## NaYW2O8 (I-4)
DFT (PBEsol) results
remark: doubtful
effective mass of electrons: 2.14 m0

## MgBeSe2 (I-42d)
SG4 results
C33: 69.95 GPa
C44: 37.89 GPa
isotropic Poisson ratio (VRH): 0.316
longitudinal wave velocity of the polycrystalline aggregate: 5.044 km/s
polycrystalline transverse sound velocity: 2.615 km/s
Debye temperature (elastic): 316.3 K